formula, space group, case, method, remark, result
WC2, R-3m, -, RPA@r2SCAN, -, formation energy per atom 1.06 eV per atom
Cu5AgNi2, I4/mmm, -, EAM (force field), without LO-TO splitting, ω_max(Γ) 266 cm⁻¹
CuLuO2, No. 166, -, HSE12s, -, computed VBM–CBM gap 4.06 eV
CoRuSi, No. 129, "+3% (001) biaxial strain, out-of-plane dimension fixed", r²SCAN, -, density of electronic states g(E) within roughly 0.2 eV on either side of the Fermi level 0.814 states/eV per atom; spin polarisation in the vicinity of the Fermi level 0.33 %; largest local spin magnetic moment μ_spin 1.069 μB